Computed values

PtReW (space group Ama2) was studied in r²SCAN, where its formation energy equals -0.10 eV per atom.

GeNCl (space group Pca2₁) was studied in r²SCAN+D4, where its formation energy equals -0.61 eV per atom.

Within r²SCAN, CoYGe₂ (space group Cmcm) is found to have a crystallographic density Dx of 6.95 g cm⁻³, an E_hull (compound itself excluded from the hull) of 3 meV/atom, an E_coh per atom of 4.76 eV per atom and a DOS at the Fermi level of 0.44 per eV per atom.

Within the Bethe-Salpeter equation (on r²SCAN's bands), BiF5 (space group I4/m) is found to have a total oscillator strength f_tot of the first bright exciton of 0.48 per nm³, a singlet–triplet exchange splitting of the lowest exciton of 432.5 meV, a polarization-maximized oscillator strength of the lowest bright excitonic transition of 0.7 per nm³, a lowest singlet exciton binding energy from the Bethe–Salpeter equation of 2.483 eV and an energy of the first bright exciton relative to the lowest singlet exciton of 545 meV.

Within GGA-PBEsol, Be₂Pd₃La (space group P6/mmm) is found to have a net magnetization of 0.00 μB/atom.

Within GGA-PBEsol, TlSc₃N (space group Pm3̄m) is found to have a λep⟨(ħω)²⟩ of 206 meV² and an ωln of 29.9 meV.

Within r²SCAN with independent particles and HSE06's gap, where absorption reaches 1 per μm, LiBO2 (space group I-42d) (gap: HSE06, wavelength: 589, thickness: 500) (remark: by direct transitions alone, 1.09 eV above the indirect gap) is found to have an E(α = 1 μm⁻¹) of 10.30 eV.

Within GGA-PBEsol, Pt₂ScCa (space group Fm3̄m) is found to have a net magnetization of 0.00 μB/atom.

Within vdW-DF3-opt2, W₂LiN₄H₃ (space group R3m) is found to have a V/N of 8.3 A^3/atom.

Within HSE06, BeICl (space group P42/nmc) is found to have a calculated E_gap of 4.23 eV.

Within r²SCAN+rVV10, ordered In₀.₅Ga₀.₅Br₂ (space group Pnna) is found to have a crystallographic density Dx of 4.27 g cm⁻³ and an E_coh per atom of 2.84 eV per atom.

Within GGA-PBE, LiPd2Ga2 (space group P-3m1) is found to have a net magnetization of 0.00 μB/atom.

Within RPBE against the same mixture, CrHo₂O₆ (space group C2/c) (compare: mixture) is found to have an energy above the competing-phase mixture (RPBE) of 54 meV/atom.

Within GGA-PBEsol, MgPd2Pb (space group Fm-3m) is found to have a crystallographic density Dx of 10.55 g cm⁻³ and a DOS at the Fermi level of 0.44 per eV per atom.

Within r²SCAN, ordered Cs₀.₅Rb₀.₅PbF₃ (space group R3) is found to have a calculated E_gap of 4.33 eV.

Ac₂O₂CN₂ (space group P3̄m1) was studied in r²SCAN+rVV10, where its wavenumber of the softest optical phonon equals 70 1/cm, its highest phonon frequency at Γ with the non-analytical term correction equals 2178 1/cm and its total width of the hyperbolic bands equals 279 1/cm.